## Bi3SbTe6, 2D slab, under an in-plane biaxial strain of -1.2%
DFT-HSE06 results
calculated smallest direct gap: 1.565 eV

## Cd2AsI (R3m)
PET-MAD-S 1.6 (machine-learned potential) results
energy of formation: -0.40 eV per atom

## Cd2TiSnO6 (R3), +1.6% biaxial strain in the (0001) plane
PET-MAD-S 1.6 (machine-learned potential) results
volume: 12.6 Å³ per atom

## GaTh2H4 (No. 140)
DFT-r2SCAN results
energy of formation: -0.59 eV per atom

## Al4As3Sb (R3m), +1% biaxial strain in the (0001) plane
PBE+D3(BJ) results
calculated band gap: 0.75 eV

## Ti2ZrHfO8 (No. 38)
MACE-MPA-0 (machine-learned potential) results
volume: 10.9 Å³ per atom

## SnSi3Ge4 (No. 8), (100) in-plane biaxial strain of -0.75%
GFN1-xTB (tight binding) results
density of states within about 0.2 eV of the Fermi level: 0.073 states/eV per atom

## HfZr (P-6m2)
PET-OMat-S (machine-learned potential) results
volume: 22.9 Å³ per atom

## CoFe2Mn (No. 47), uniaxial [100] strain of -2.25%
WC results
net moment: 2.00 μB per atom

## InAlN2 (No. 6), Pm atomic arrangement with 44% mixed pairs
PBEsol+D3 results
remark: doubtful: it includes the strain energy of another functional's geometry
energy of formation: -0.70 eV per atom

## SnMgPr2O6 (No. 123)
DFT-PBEsol results
density of states within about 0.2 eV of the Fermi level: 1.757 states/eV per atom
spin polarisation near the Fermi level: 100 %
largest spin moment on one atom: 1.921 μB

## KAs4O6I (P6/mmm), +0.5% biaxial strain in the (0001) plane
HSE06@PBE results
calculated smallest direct gap: 3.769 eV